formula & symmetry & system & functional & result \\
\hline
LaCu2Sn3 & P6/mmm & on the lattice of LaCu2Ga3 & HSE06 & density of states within about 0.2 eV of the Fermi energy 0.196 states/eV per atom \\
HfCuSn & P4/nmm & - & optPBE-vdW & density of states within about 0.2 eV of the Fermi energy 0.400 states/eV per atom \\
YTi$_2$InC & P4/mmm & - & r2SCAN+SOC & density of states within about 0.2 eV of the Fermi energy 0.803 states/eV per atom \\
Zr$_4$Au$_3$In & P4/mmm & - & optB88-vdW & density of states within about 0.2 eV of the Fermi energy 1.016 states/eV per atom \\
Nb5Sn & Cmmm & - & PBEsol & density of states within about 0.2 eV of the Fermi energy 0.880 states/eV per atom; Hill shear modulus 53.33 GPa; Young's modulus (Voigt–Reuss–Hill average) 145.2 GPa; VRH Poisson's ratio 0.362; longitudinal acoustic velocity (polycrystalline average) 5.241 km s⁻¹; S-wave velocity of the polycrystalline material 2.440 km s⁻¹ \\
AuCu3 & Pmm2 & - & HSE12s & density of states within about 0.2 eV of the Fermi energy 0.206 states/eV per atom; average band velocity magnitude at E$_F$ 11.94 10⁵ m/s \\
HfCo2Au & P4/mmm & - & LDA & density of states within about 0.2 eV of the Fermi energy 0.743 states/eV per atom; average band velocity magnitude at E$_F$ 2.205 10⁵ m/s; spin polarization near E$_F$ -70.34 %; maximum local spin moment 0.507 μ_B \\
L12 Ni3Ge & Pm-3m & +1.6% uniaxial strain along [111] & HSE06 & density of states within about 0.2 eV of the Fermi energy 0.358 states/eV per atom; average band velocity magnitude at E$_F$ 1.845 10⁵ m/s; E(ε) − E(0) 2.482 meV atom⁻¹; uniaxial tensile stress (negative in compression) 4.440 GPa \\
Sc2GeSe & P63/mmc & on the lattice of Sc2GeTe & PBEsol & density of states within about 0.2 eV of the Fermi energy 0.235 states/eV per atom \\
SrCaMg$_4$Zn$_2$Sn$_2$ & Amm2 & - & BEEF-vdW & density of states within about 0.2 eV of the Fermi energy 0.409 states/eV per atom \\
RuW$_3$CN$_3$ & P$\bar{6}$m2 & keeping the NbW$_3$CN$_3$ lattice & HSE12 & density of states within about 0.2 eV of the Fermi energy 0.414 states/eV per atom \\
Mg$_2$ScSn & P4/mmm & +2.4% biaxial strain parallel to (001), zero out-of-plane strain & SG4 & density of states within about 0.2 eV of the Fermi energy 0.394 states/eV per atom; average band velocity magnitude at E$_F$ 6.243 10⁵ m/s; E(ε) − E(0) 11.41 meV atom⁻¹; average in-plane stress (tensile positive) 3.409 GPa \\
Y$_2$GaSi$_2$ & Immm & - & PBEsol & density of states within about 0.2 eV of the Fermi energy 0.495 states/eV per atom; Hill shear modulus 54.61 GPa; Young's modulus (Voigt–Reuss–Hill average) 136.1 GPa; orientationally averaged unscreened plasma frequency 4.359 eV; ρ$_{0λ}$ averaged over transport directions 15.36 10⁻¹⁶ Ω m²; VRH Poisson's ratio 0.246 \\
AuSn & P$\bar{6}$m2 & - & N12 & density of states within about 0.2 eV of the Fermi energy 0.433 states/eV per atom; average band velocity magnitude at E$_F$ 10.47 10⁵ m/s \\
MoReSi & P$\bar{6}$2m & - & HSE06 & density of states within about 0.2 eV of the Fermi energy 0.389 states/eV per atom \\
Mg4RhPd2Au & R-3m & +2% uniaxial strain along [0001], other dimensions held & HISS+SOC & density of states within about 0.2 eV of the Fermi energy 0.348 states/eV per atom; E(ε) − E(0) 3.599 meV atom⁻¹; uniaxial tensile stress (negative in compression) 3.491 GPa \\